Computed values

zinc blende Si₀.₅Ge₀.₅ (F-43m, #216), Fe on the Si site, an ordered alloy, charge 0, spin 2, about C3v symmetry, nucleus: Si with 4 Ge at 2.40 to 2.42 Å, 3.92 Å from the atom with the most spin, mean of 3 alike / r²SCAN on HSE06 geometries (remark: a mean over unlike nuclei or directions) / net spin within the atom's Voronoi cell 0.015 electrons
monoclinic HfO₂ (P2₁/c, #14), F on the O site adjacent to Sn on the Hf site, charge 0, spin 1/2, on the O site with 3 Hf at a mean 2.08 Å, about C1 symmetry, nucleus: Hf with 7 O at 2.01 to 2.29 Å, 3.84 Å from the atom with the most spin / DD-PBE0 on HSE06 geometries (remark: this charge is never the stable one) / net spin within the atom's Voronoi cell 0.006 electrons
4H-CSi (P6₃mc, #186), Al on the Si site adjacent to Be on the Si site, 4H polytype, charge -1, spin 1, on the hexagonal site of Si and the hexagonal site of Si, about C1 symmetry, nucleus: Si with 4 C at 1.86 to 1.90 Å, 1.86 Å from the atom with the most spin / HSE (remark: the ground state is unsure) / net spin within the atom's Voronoi cell 0.006 electrons / PAW-sphere s spin population of the atom -0.003 electrons / l = 1 component of the spin population in the atom's PAW sphere -0.005 electrons / integrated d spin density inside the atomic PAW sphere 0.010 electrons
hafnon (HfO₄Si), P on the Si site adjacent to Ti on the Hf site, charge -2, spin 1/2, about C1 symmetry, nucleus: Si with 4 O at 1.62 to 1.63 Å, 3.46 Å from the atom with the most spin / r²SCAN on HSE06 geometries / net spin within the atom's Voronoi cell 0.002 electrons